DFT results

compound, case, method, remark, mean energy of the majority-spin Te p level in the conduction band (above the valence band edge) [eV], bottom of the majority-spin Te p level in the conduction band (above the valence band edge) [eV], top of the majority-spin Te p level in the conduction band (above the valence band edge) [eV], filling of the majority-spin Te p level in the conduction band [%], share on Te of the majority-spin Te p level in the conduction band [%]
heavily tellurium-doped β-Ga2O3 (C2/m) with dopants occupying 4.17% of the gallium sites (1.6×10²¹ atoms/cm³), "periodic array of neutral dopants, site beside 6 O, at the undoped r2SCAN lattice, site symmetry m, no spin-orbit coupling", TASK on r2SCAN geometries, "not checked against measurements; another form is close in energy, and other methods may prefer it", 6.26, 5.76, 6.98, 0.0, 39